Formula	Space group	Case	Method	Volume [Å³ per atom]
GaAl3Sb3As	Pmm2	-1.5% biaxial strain in the (100) plane	revTPSS	27.1